Simulation summary

Q: What does transition-state theory on optB88-vdW//r2SCAN+rVV10 give for the reaction O-H* + HfCp2Me2 → O-Hf(C5H5)2Me* + CH4 (HfCp2Me2 = bis(cyclopentadienyl)dimethylhafnium) at a full inhibitor layer of butanethiol (bound by BuSH + OH* → C4H9S* + H2O; 3.3 per nm²), less one molecule per cell, on OH-terminated amorphous HfO₂ (6.7 OH nm⁻²) (1.19 nm² cell, gas at 10 Pa) (remark: not checked against measurements; from a constrained structure, not a true saddle; one patch of a glass that a learned potential made; the top may be a constrained point on the way into the layer; with estimated vibrations)?
A: The log10 of the reactive sticking coefficient at 250 °C is -1.6.